Calculations on AlGeTe (R-3m) with r2SCANh yield a calculated direct gap Eg^dir of 1.37 eV, a calculated Eg^SOC of 1.32 eV, a ρ of 4.35 g/cm3 and an energy relative to competing phases of -38 meV/atom.
Calculations on Sr3SO6 (R-3) with HSE yield a calculated direct gap Eg^dir of 5.79 eV.